Relaxed structures from a DFT study of interstitial O near the interface of amorphous Al2O3 on amorphous In3GaZn2O8

They can include metastable forms and reference structures, such as a clean host or a free molecule. Learned potentials proposed many of the starting structures, and made any amorphous part.

A periodic cell (Al52Ga10In30O159Zn20, charge -2), relaxed in r2SCAN:
271
Lattice="11 0 0 0 11 0 0 0 26.1985" pbc="T T T"
O 0.387 10.13 0.201
In 8.299 3.506 0.308
O 7.54 9.442 0.256
In 2.531 3.738 0.6
O 5.583 7.112 0.617
Zn 6.918 0.199 0.843
Zn 3.579 0.368 0.783
Ga 5.735 5.22 1.05
O 9.276 5.175 0.985
O 5.957 3.169 1.145
In 3.503 7.447 1.099
In 9.408 9.149 1.107
O 1.356 7.777 1.184
O 3.852 5.203 1.407
In 0.116 6.075 1.436
Zn 0.024 2.479 1.594
O 9.157 2.263 1.705
O 3.29 9.695 1.728
O 3.289 2.062 1.914
Zn 1.353 9.758 1.957
O 1.046 3.992 2.278
O 9.432 7.503 2.413
O 5.835 0.108 2.453
O 0.852 0.835 2.548
O 8.835 10.562 2.557
O 6.545 5.61 2.745
Zn 8.47 5.718 2.676
In 5.321 2.126 2.801
O 3.953 7.266 3.158
Zn 4.1 5.182 3.408
Ga 10.318 0.137 3.488
Ga 2.323 1.584 3.466
Zn 8.839 2.764 3.52
O 0.568 6.535 3.61
O 0.224 9.476 3.609
In 4.291 9.482 3.562
O 7.147 1.985 3.938
O 9.434 4.529 4.012
Ga 10.176 7.745 4.122
O 4.708 3.539 4.198
O 6.157 8.926 4.197
In 7.258 10.716 4.164
O 3.53 0.399 4.255
In 0.64 4.447 4.311
Zn 2.317 7.138 4.278
O 10.022 1.54 4.583
In 6.418 6.884 4.552
O 2.649 5.305 4.816
O 1.764 2.604 4.89
O 8.531 7.155 5.012
O 2.934 8.747 5.185
Zn 1.167 9.518 5.354
In 6.295 2.895 5.633
O 8.842 10.19 5.559
O 6.851 5.012 5.673
O 10.843 8.124 5.88
Zn 4.272 0.527 6.037
O 6.308 0.51 5.957
In 8.956 4.993 6.074
In 3.118 3.939 6.228
O 5.117 6.92 6.222
O 0.113 4.878 6.29
In 9.173 1.072 6.467
Zn 1.187 1.617 6.534
O 4.486 2.398 6.601
O 8.113 2.963 6.732
In 8.874 8.431 6.842
O 1.169 10.683 6.843
Zn 0.373 6.596 7.067
In 3.885 8.273 7.092
Zn 5.857 5.508 7.308
O 10.609 2.066 7.467
O 9.358 6.447 7.64
O 4.284 10.306 7.567
O 2.111 2.863 7.747
O 1.787 7.78 7.829
O 7.128 8.746 7.927
In 6.417 10.778 7.966
O 4.16 4.744 8.054
Ga 0.937 9.492 8.199
O 8.359 0.544 8.349
In 3.987 2.552 8.7
O 10.174 9.162 8.738
O 5.963 1.743 8.874
In 7.797 2.795 8.859
O 6.815 4.852 8.895
In 0.35 3.037 9.125
O 4.371 8.04 9.191
Zn 8.641 5.606 9.259
O 9.441 3.874 9.627
Zn 2.266 7.51 9.786
O 1.805 9.627 9.826
O 3.284 1.03 9.925
In 6.542 8.185 9.871
In 3.947 10.078 9.869
In 4.815 5.215 10.043
In 9.287 0.07 10.137
O 6.071 10.236 10.128
O 10.904 1.282 10.268
O 8.479 7.249 10.338
Ga 10.146 8.065 10.299
O 1.844 3.79 10.359
O 0.497 6.89 10.536
Zn 1.543 0.443 10.654
O 4.613 3.253 10.687
O 7.976 1.646 10.841
Zn 5.954 1.528 10.856
O 3.186 6.332 11.018
O 5.987 6.54 11.11
O 9.854 9.512 11.476
Ga 2.997 2.849 11.582
In 1.388 5.333 11.806
O 3.69 9.54 12.014
In 9.115 2.829 12.078
Zn 7.845 6.479 12.096
O 2.101 1.385 12.253
O 10.808 3.908 12.349
In 4.462 7.475 12.307
O 7.96 4.633 12.462
O 5.341 1.245 12.635
O 6.207 8.586 12.672
O 2.897 4.17 12.848
Zn 5.42 10.353 12.87
O 10.107 1.186 13.31
Ga 9.88 8.992 13.277
O 8.659 7.603 13.445
Ga 0.897 1.456 13.611
In 2.458 9.462 13.731
O 0.771 5.774 13.845
O 0.592 8.486 13.777
O 7.901 2.484 14.025
O 5.736 3.973 14.014
Al 10.886 4.299 14.047
O 3.353 7.487 13.993
Ga 6.032 2.14 14.063
Al 7.552 4.338 14.157
Zn 3.886 4.41 14.4
O 1.702 0.166 14.647
In 7.094 8.54 14.596
O 0.872 2.977 14.663
O 6.249 10.461 14.669
O 9.259 9.879 14.784
O 9.378 4.611 14.887
Al 0.731 7.113 14.933
In 9.03 1.021 15.199
O 7.225 5.713 15.333
O 10.186 7.227 15.815
O 3.07 9.284 15.761
O 6.011 1.992 15.887
O 4.047 5.731 15.906
Al 8.905 6 15.947
Al 3.629 7.576 15.858
O 5.585 7.652 15.947
Al 5.865 0.167 16.247
O 3.024 3.449 16.189
O 1.901 6.763 16.178
O 4.118 0.744 16.28
Al 9.704 8.933 16.285
Al 2.556 10.924 16.269
Al 1.082 2.661 16.388
Al 5.749 5.813 16.425
O 10.243 2.157 16.558
O 8.06 8.31 16.598
Al 2.443 5.11 16.72
O 7.772 0.288 16.78
Al 4.536 2.575 16.826
O 0.071 9.71 16.965
O 1.718 1.24 17.118
O 0.675 4.244 17.146
O 5.656 4.174 17.263
O 5.54 9.8 17.43
Al 9.667 3.524 17.493
O 8.817 5.102 17.486
Al 6.522 8.265 17.49
O 7.982 2.829 17.923
O 3.834 7.742 17.885
O 6.596 6.407 17.994
Al 7.182 4.399 18.128
O 2.633 10.338 18.201
Al 7.878 1.139 18.313
Al 4.091 9.409 18.333
O 4.156 2.107 18.516
O 2.552 5.304 18.48
Al 0.78 9.662 18.556
Al 2.482 1.209 18.806
Al 2.678 6.979 18.953
Al 1.097 4.39 19.089
O 1.31 8.041 19.131
O 6.434 0.592 19.211
O 1.429 2.628 19.16
O 10.117 3.479 19.258
O 6.842 8.549 19.27
O 9.302 0.875 19.387
O 10.139 9.087 19.37
O 10.995 5.752 19.453
O 0.77 0.205 19.62
Al 10.852 1.864 19.65
Al 7.204 6.819 19.689
O 7.473 4.743 19.891
Al 10.67 7.455 19.923
Al 5.031 1.558 19.956
Al 9.407 5.047 20.028
O 8.905 6.808 20.102
O 4.526 9.374 20.16
Al 6.374 10.006 20.287
Al 9.469 10.358 20.303
O 3.337 0.887 20.471
O 3.394 6.825 20.569
O 5.902 6.407 20.868
O 5.88 2.85 20.961
O 1.747 4.438 20.999
O 7.952 10.232 21.115
Al 6.104 4.659 21.287
Al 4.815 7.796 21.276
O 5.548 0.362 21.443
O 0.347 1.884 21.414
Al 0.927 0.174 21.477
Al 3.78 10.478 21.522
O 0.213 7.38 21.63
O 2.064 9.833 21.618
O 9.78 4.657 21.74
Al 2.945 5.545 21.68
O 10.387 10.403 21.799
O 6.169 8.76 21.995
Al 1.363 3.103 22.09
O 4.348 4.577 22.203
Al 6.423 1.711 22.257
Al 1.713 8.157 22.422
Al 0.207 5.737 22.562
O 3.651 8.307 22.596
O 8.114 2.146 22.709
Al 7.569 9.502 22.664
O 7.155 4.785 22.81
Al 8.715 3.877 22.908
O 1.971 6.354 22.901
O 2.763 2.385 22.975
O 0.713 4.063 23.361
O 3.948 10.897 23.36
O 0.982 0.391 23.526
Al 4.119 3.392 23.502
O 8.999 8.861 23.5
Al 10.471 9.996 23.487
O 5.566 2.365 23.688
O 7.034 10.961 23.669
Al 2.622 0.872 23.91
O 0.74 8.784 23.894
O 10.162 5.96 23.989
O 5.018 6.402 24.093
Al 8.334 1.202 24.242
Al 6.562 5.711 24.225
Al 4.128 7.856 24.212
Al 5.376 10.731 24.39
Al 9.315 7.37 24.476
O 9.78 0.285 24.617
O 9.276 3.526 24.564
O 7.594 7.05 24.837
O 5.369 9.033 24.843
Al 10.963 4.123 24.927
O 3.994 3.389 25.282
Al 0.482 0.719 25.375
O 2.818 8.048 25.363
O 2.315 0.802 25.606
Al 5.659 2.569 25.598
O 6.574 4.558 25.568
O 7.428 1.747 25.66
Al 1.023 8.44 25.654
O 5.165 0.733 25.846
O 0.347 2.468 25.832
Al 6.558 8.148 25.819
O 10.252 7.839 25.887
O 1.051 5.048 25.999

A periodic cell (Al52Ga10In30O159Zn20, charge -1, net moment 1 μB), relaxed in r2SCAN:
271
Lattice="11 0 0 0 11 0 0 0 26.1985" pbc="T T T"
O 0.345 10.07 0.209
O 7.549 9.473 0.25
In 8.249 3.515 0.39
In 2.558 3.741 0.647
O 5.558 7.164 0.637
Zn 6.95 0.238 0.818
Zn 3.612 0.337 0.781
O 9.232 5.176 1.019
Ga 5.737 5.269 1.05
In 3.478 7.455 1.103
In 9.405 9.11 1.084
O 5.979 3.192 1.152
O 1.326 7.734 1.159
O 3.859 5.218 1.417
In 0.091 6.037 1.423
Zn 0.046 2.412 1.633
O 9.177 2.235 1.711
O 3.282 9.673 1.741
O 3.3 2.037 1.916
Zn 1.347 9.723 1.958
O 1.048 3.961 2.276
O 5.857 0.107 2.43
O 9.451 7.488 2.408
O 0.87 0.786 2.568
O 8.858 10.52 2.57
Zn 8.465 5.72 2.726
In 5.338 2.118 2.793
O 6.532 5.63 2.758
O 3.94 7.261 3.165
Zn 4.136 5.189 3.424
Ga 10.329 0.086 3.516
Ga 2.345 1.546 3.473
Zn 8.871 2.729 3.534
O 0.578 6.506 3.607
O 0.249 9.435 3.626
In 4.292 9.455 3.571
O 7.165 1.968 3.936
O 9.448 4.502 4.021
Ga 10.2 7.728 4.119
O 4.723 3.526 4.197
O 6.161 8.92 4.211
In 7.272 10.701 4.151
O 3.558 0.375 4.266
In 0.658 4.43 4.314
Zn 2.317 7.119 4.292
O 10.048 1.506 4.598
In 6.431 6.884 4.578
O 2.666 5.287 4.823
O 1.781 2.58 4.888
O 8.551 7.131 5.007
O 2.945 8.725 5.208
Zn 1.18 9.494 5.377
In 6.313 2.88 5.626
O 8.863 10.166 5.56
O 6.867 4.997 5.68
O 10.858 8.093 5.89
Zn 4.311 0.505 6.042
O 6.345 0.49 5.971
In 8.975 4.969 6.077
In 3.135 3.906 6.219
O 5.135 6.903 6.246
O 0.133 4.853 6.298
In 9.182 1.043 6.477
Zn 1.182 1.602 6.527
O 4.512 2.378 6.603
O 8.124 2.942 6.74
In 8.897 8.406 6.845
O 1.155 10.67 6.858
Zn 0.396 6.569 7.071
In 3.895 8.256 7.107
Zn 5.868 5.476 7.315
O 10.609 2.072 7.467
O 4.304 10.292 7.585
O 2.128 2.831 7.746
O 9.373 6.413 7.651
O 1.798 7.764 7.842
O 7.153 8.719 7.934
In 6.442 10.75 7.981
O 4.175 4.712 8.068
Ga 0.941 9.473 8.212
O 8.378 0.531 8.372
In 4.003 2.526 8.698
O 10.183 9.133 8.752
O 5.962 1.702 8.896
In 7.79 2.761 8.852
O 6.831 4.817 8.903
In 0.371 3.015 9.119
O 4.383 8.022 9.207
Zn 8.653 5.573 9.257
O 9.435 3.828 9.697
Zn 2.279 7.498 9.791
O 1.827 9.62 9.832
In 6.56 8.146 9.868
In 3.972 10.074 9.871
O 3.296 1.03 9.96
In 4.827 5.187 10.047
In 9.28 0.066 10.178
O 6.098 10.193 10.153
O 10.908 1.277 10.288
Ga 10.155 8.042 10.311
O 1.847 3.754 10.378
O 8.496 7.203 10.364
O 0.519 6.883 10.559
Zn 1.547 0.425 10.652
O 4.636 3.228 10.708
Zn 5.95 1.558 10.897
O 7.958 1.64 10.86
O 3.2 6.31 11.02
O 6 6.506 11.12
O 9.85 9.495 11.488
Ga 3.007 2.804 11.577
In 1.419 5.328 11.823
In 9.146 2.917 11.947
O 3.732 9.534 12.012
Zn 7.858 6.421 12.106
O 2.13 1.33 12.283
O 10.79 4.016 12.346
In 4.467 7.462 12.296
O 7.89 4.567 12.517
O 5.364 1.197 12.686
O 6.229 8.535 12.684
O 2.92 4.138 12.838
Zn 5.515 10.313 12.846
O 10.061 1.303 13.215
Ga 9.912 8.967 13.282
O 8.706 7.558 13.454
Ga 0.862 1.444 13.568
O 0.622 8.415 13.709
In 2.454 9.478 13.675
O 0.859 5.723 13.933
O 3.367 7.508 13.988
Al 10.893 4.296 14.061
Ga 6.004 2.053 14.159
O 7.834 2.448 14.229
O 5.696 3.88 14.203
Al 7.534 4.274 14.225
Zn 3.837 4.42 14.413
O 1.391 0.026 14.603
O 0.88 2.953 14.629
In 7.121 8.427 14.58
O 6.418 10.408 14.67
O 9.381 9.907 14.792
O 9.386 4.609 14.908
Al 0.745 7.118 14.93
In 9.156 1.046 15.152
O 7.227 5.737 15.315
O 3.081 9.346 15.714
O 10.202 7.263 15.83
Al 3.627 7.62 15.841
O 4.019 5.763 15.901
Al 8.922 6.02 15.935
O 5.587 7.66 15.941
O 5.747 1.674 15.973
O 3.532 1.059 16.068
O 2.934 3.542 16.244
O 1.901 6.864 16.208
Al 6.275 0.02 16.291
Al 9.771 8.982 16.306
Al 2.165 10.78 16.258
Al 1.119 2.735 16.368
Al 5.726 5.798 16.394
O 10.276 2.193 16.537
O 8.078 8.377 16.606
Al 2.389 5.202 16.728
O 7.967 0.292 16.827
Al 4.421 2.598 16.83
O 0.256 9.744 16.915
O 1.634 1.258 17.124
O 0.628 4.311 17.113
O 5.655 4.128 17.191
Al 9.7 3.58 17.445
O 5.535 9.842 17.379
O 8.808 5.142 17.48
Al 6.514 8.24 17.477
O 7.994 2.86 17.864
O 3.84 7.79 17.876
O 6.562 6.389 17.968
Al 7.169 4.412 18.101
O 2.623 10.365 18.173
Al 7.93 1.201 18.349
Al 4.093 9.456 18.313
O 4.148 2.041 18.488
O 2.532 5.352 18.482
Al 0.81 9.684 18.596
Al 2.467 1.214 18.825
Al 2.69 7.02 18.963
O 1.44 2.667 19.127
Al 1.086 4.427 19.1
O 6.459 0.614 19.162
O 10.129 3.511 19.213
O 1.318 8.073 19.157
O 6.797 8.547 19.24
O 10.133 9.128 19.283
O 9.332 0.919 19.408
O 10.985 5.795 19.416
O 0.792 0.239 19.614
Al 10.866 1.912 19.651
Al 7.179 6.814 19.68
O 7.456 4.771 19.862
Al 10.648 7.483 19.899
Al 5.049 1.577 19.963
Al 9.395 5.073 19.968
O 8.888 6.841 20.054
O 4.513 9.413 20.132
Al 6.369 10.023 20.27
Al 9.479 10.378 20.281
O 3.326 0.928 20.48
O 3.387 6.844 20.578
O 5.894 6.428 20.875
O 5.882 2.874 20.968
O 1.735 4.457 21.002
O 7.958 10.232 21.068
Al 6.106 4.676 21.31
Al 4.805 7.82 21.283
O 5.566 0.401 21.394
O 0.359 1.91 21.402
Al 0.936 0.203 21.499
Al 3.784 10.513 21.506
O 9.814 4.654 21.642
O 0.168 7.427 21.611
O 2.068 9.849 21.594
Al 2.92 5.574 21.701
O 10.395 10.407 21.77
O 6.146 8.821 21.973
Al 1.342 3.137 22.107
O 4.33 4.609 22.22
Al 6.475 1.726 22.288
Al 1.685 8.183 22.407
Al 0.124 5.763 22.527
O 3.626 8.311 22.596
O 8.14 2.3 22.693
Al 7.539 9.592 22.652
O 7.155 4.87 22.827
O 1.888 6.368 22.894
O 2.732 2.431 23.018
Al 8.793 4.098 22.976
O 3.972 10.939 23.321
O 0.626 4.076 23.371
O 0.998 0.406 23.489
Al 4.113 3.419 23.516
O 8.947 8.908 23.488
Al 10.422 10.006 23.462
O 7.029 0.092 23.592
O 5.563 2.406 23.69
O 9.816 5.906 23.774
Al 2.634 0.878 23.902
O 0.706 8.805 23.876
O 4.966 6.434 24.119
Al 6.519 5.762 24.238
Al 4.113 7.911 24.22
Al 8.481 1.464 24.25
Al 9.221 7.384 24.426
Al 5.402 10.801 24.362
O 9.798 0.324 24.591
O 9.308 3.379 24.606
O 5.362 9.097 24.829
O 7.525 7.108 24.854
Al 0.032 3.87 24.984
O 3.984 3.394 25.302
Al 0.511 0.618 25.37
O 2.793 8.069 25.36
O 2.335 0.658 25.587
Al 5.662 2.59 25.595
O 6.566 4.601 25.576
Al 0.993 8.408 25.63
O 7.434 1.784 25.66
O 5.173 0.765 25.839
O 10.233 7.769 25.816
Al 6.523 8.208 25.835
O 0.422 2.343 25.872
O 0.998 4.963 25.988

A periodic cell (Al52Ga10In30O159Zn20), relaxed in r2SCAN:
271
Lattice="11 0 0 0 11 0 0 0 26.1985" pbc="T T T"
O 0.36 10.126 0.185
In 8.298 3.486 0.306
O 7.522 9.441 0.253
In 2.535 3.76 0.606
O 5.566 7.108 0.605
Zn 6.88 0.199 0.818
Zn 3.545 0.381 0.763
O 9.259 5.171 0.966
Ga 5.737 5.22 1.052
In 3.487 7.449 1.087
In 9.388 9.138 1.119
O 5.951 3.165 1.152
O 1.34 7.77 1.163
O 3.856 5.209 1.417
In 0.112 6.056 1.414
Zn 0.039 2.465 1.569
O 9.171 2.25 1.702
O 3.285 9.703 1.713
O 3.298 2.065 1.906
Zn 1.346 9.748 1.939
O 1.039 3.999 2.256
O 9.447 7.488 2.421
O 5.856 0.106 2.46
O 0.868 0.831 2.551
O 8.864 10.544 2.592
Zn 8.479 5.702 2.669
In 5.327 2.123 2.818
O 6.547 5.621 2.753
O 3.973 7.29 3.141
Zn 4.148 5.209 3.41
Ga 10.35 0.13 3.509
Ga 2.349 1.565 3.456
Zn 8.88 2.752 3.521
In 4.332 9.497 3.527
O 0.607 6.537 3.603
O 0.259 9.469 3.618
O 7.171 1.985 3.938
O 9.468 4.527 4.004
Ga 10.22 7.743 4.119
O 4.731 3.553 4.228
O 6.186 8.946 4.217
In 7.303 10.719 4.173
O 3.604 0.427 4.255
In 0.68 4.462 4.303
Zn 2.354 7.155 4.275
O 10.044 1.529 4.613
In 6.47 6.907 4.556
O 2.688 5.322 4.823
O 1.801 2.607 4.872
O 8.579 7.159 5.038
O 3.003 8.761 5.189
Zn 1.223 9.507 5.35
In 6.369 2.9 5.639
O 8.887 10.183 5.597
O 6.902 5.01 5.672
O 10.904 8.114 5.882
Zn 4.366 0.524 6.034
O 6.417 0.526 6.011
In 9.008 5.029 6.054
In 3.211 3.893 6.153
O 0.153 4.868 6.299
O 5.21 6.955 6.256
In 9.187 1.057 6.499
Zn 1.231 1.605 6.493
O 4.573 2.386 6.623
O 8.186 2.979 6.772
O 1.268 10.683 6.831
In 8.946 8.439 6.869
Zn 0.458 6.598 7.05
In 3.956 8.309 7.09
Zn 5.915 5.503 7.296
O 10.674 1.976 7.507
O 4.359 10.345 7.605
O 2.178 2.859 7.714
O 9.429 6.451 7.653
O 1.864 7.807 7.835
O 7.224 8.781 8.001
In 6.497 10.806 8.027
O 4.236 4.731 8.061
Ga 0.997 9.515 8.198
O 8.429 0.595 8.457
In 4.038 2.571 8.706
O 10.25 9.158 8.733
O 5.995 1.762 8.938
In 7.84 2.814 8.874
O 6.903 4.852 8.9
In 0.437 3.015 9.062
Zn 8.696 5.649 9.245
O 4.438 8.084 9.218
O 9.544 3.919 9.736
Zn 2.401 7.575 9.763
O 1.866 9.71 9.83
In 6.643 8.231 9.933
In 4.007 10.152 9.854
O 3.317 1.118 10.036
In 4.927 5.242 10.007
O 6.122 10.266 10.197
In 9.297 0.191 10.304
Ga 10.213 8.119 10.305
O 10.942 1.402 10.435
O 1.851 3.75 10.373
O 8.583 7.233 10.41
O 0.63 7.009 10.577
Zn 1.576 0.466 10.741
O 4.668 3.318 10.737
Zn 6.01 1.686 10.943
O 8.009 1.826 10.903
O 3.291 6.343 11
O 6.113 6.527 11.12
O 9.87 9.53 11.517
Ga 3.057 2.842 11.589
In 1.474 5.374 11.67
In 9.311 3.186 11.852
O 3.742 9.483 11.99
Zn 7.97 6.474 12.171
In 4.604 7.468 12.266
O 2.164 1.425 12.376
O 10.865 4.41 12.582
O 7.934 4.608 12.595
O 6.29 8.636 12.647
O 5.3 1.281 12.677
O 2.824 4.21 12.834
Zn 5.446 10.384 12.826
O 9.928 1.625 13.235
Ga 10.052 9.005 13.346
O 0.674 10.402 13.352
Ga 0.752 1.577 13.471
O 8.738 7.639 13.526
In 2.353 9.096 13.484
O 0.571 7.935 13.774
O 3.477 7.34 13.972
Ga 5.82 2.137 14.198
O 5.632 3.986 14.178
Al 0.007 4.284 14.324
Al 7.502 4.263 14.276
Zn 3.848 4.752 14.255
O 7.628 2.471 14.525
In 7.153 8.569 14.571
O 0.917 0.076 14.677
O 6.28 10.471 14.659
O 0.822 2.821 14.792
O 1.19 5.415 14.903
O 9.366 9.928 14.856
O 9.403 4.562 15.012
In 9.102 1.117 15.192
Al 0.691 7.037 15.271
O 7.223 5.708 15.385
O 2.954 9.396 15.492
O 5.16 1.61 15.895
O 3.966 5.769 15.929
Al 3.641 7.654 15.86
O 5.566 7.688 15.904
Al 8.892 5.939 16.029
O 10.11 7.244 16.042
Al 6.068 0.102 16.263
O 2.864 3.495 16.346
Al 1.769 10.426 16.292
Al 5.699 5.844 16.403
Al 9.655 8.98 16.374
Al 2.21 5.198 16.543
O 1.947 7.12 16.468
Al 1.145 2.604 16.561
O 7.971 8.514 16.644
O 10.282 2.007 16.743
O 7.753 0.401 16.771
O 1.964 1.066 16.825
Al 4.415 2.881 16.943
O 0.23 9.666 16.949
O 0.459 4.237 17.161
O 5.649 4.168 17.227
O 5.406 9.888 17.365
Al 9.697 3.524 17.49
Al 6.418 8.286 17.478
O 8.792 5.101 17.578
O 7.945 2.838 17.893
O 3.923 7.782 17.875
O 6.547 6.412 17.961
Al 7.171 4.408 18.138
O 2.535 10.19 18.146
O 2.44 5.294 18.344
Al 7.856 1.172 18.352
O 4.132 1.97 18.418
Al 4.067 9.424 18.396
Al 2.466 1.083 18.687
Al 0.768 9.573 18.686
O 1.347 2.516 18.767
Al 2.654 6.953 18.815
Al 1.046 4.356 19.034
O 6.414 0.566 19.202
O 1.275 7.973 19.187
O 6.741 8.563 19.238
O 10.088 3.438 19.286
O 10.086 9.062 19.281
O 9.273 0.824 19.373
Al 10.822 1.812 19.549
O 10.963 5.711 19.506
O 0.758 0.168 19.556
Al 7.144 6.828 19.67
Al 4.997 1.522 19.935
O 7.413 4.732 19.888
Al 10.605 7.408 19.928
Al 9.35 5.021 20.009
O 8.848 6.803 20.04
O 4.472 9.38 20.165
Al 6.327 9.988 20.329
Al 9.416 10.312 20.29
O 3.295 0.842 20.377
O 3.39 6.773 20.445
O 1.824 4.26 20.823
O 5.821 2.839 20.917
O 5.878 6.409 20.864
O 7.918 10.183 21.114
O 0.4 1.879 21.275
Al 6.051 4.655 21.288
Al 4.749 7.76 21.256
O 5.497 0.368 21.422
Al 0.905 0.171 21.475
Al 2.897 5.486 21.534
Al 3.732 10.473 21.512
O 0.069 7.43 21.646
O 2.026 9.809 21.561
O 9.7 4.681 21.729
O 10.367 10.382 21.751
O 6.1 8.773 21.963
Al 1.359 3.082 22.051
Al 6.374 1.72 22.244
O 4.307 4.58 22.161
Al 1.65 8.132 22.382
Al 0.093 5.751 22.542
O 3.58 8.24 22.567
O 8.073 2.138 22.672
O 1.876 6.293 22.717
Al 7.511 9.478 22.678
O 7.101 4.77 22.805
Al 8.662 3.867 22.899
O 2.753 2.391 22.956
O 0.654 4.052 23.28
O 3.91 10.878 23.332
O 0.969 0.411 23.447
Al 10.421 9.96 23.448
Al 4.091 3.422 23.496
O 8.955 8.839 23.482
O 6.993 10.96 23.647
O 5.532 2.38 23.669
Al 2.601 0.88 23.889
O 0.719 8.783 23.869
O 10.114 5.942 24.001
O 4.977 6.377 24.078
Al 8.312 1.207 24.218
Al 6.525 5.7 24.228
Al 4.099 7.839 24.192
Al 5.339 10.728 24.378
O 9.249 3.488 24.536
Al 9.273 7.357 24.486
O 9.761 0.27 24.559
O 7.552 7.046 24.826
O 5.347 9.022 24.81
Al 10.95 4.085 24.886
Al 0.449 0.7 25.343
O 3.973 3.397 25.275
O 2.788 8.026 25.337
O 2.279 0.773 25.573
O 7.408 1.739 25.644
Al 5.643 2.583 25.592
O 6.557 4.541 25.563
Al 0.997 8.439 25.639
O 5.134 0.737 25.825
O 0.312 2.443 25.794
Al 6.534 8.153 25.815
O 10.225 7.843 25.875
O 1.036 5.019 25.958
